We ran SevenNet-l3i5 (machine-learned potential) on BaMgO2 (P4/nmm, No. 129) and found that its lowest zone-centre optic mode frequency (negative when imaginary) is 76.37 1/cm.
When Fr2AgBiBr2Cl4 (I4/mmm, No. 139) is calculated with DFT-PBEsol (remark: doubtful: the cell and its end members may not have kept one structure), the energy relative to the composition-weighted average of Fr2AgBiCl6 and Fr2AgBiBr6 in their Fm-3m forms is 4.353 meV/atom.
When In2BNAs2 (P3m1, No. 156) is calculated with hybrid DFT (HSE06), the cell volume per atom is 18.9 Å³ per atom.
We ran optB88-vdW on Fe2NiSn (F-43m, No. 216) and found that its cell volume per atom is 13.6 Å³ per atom.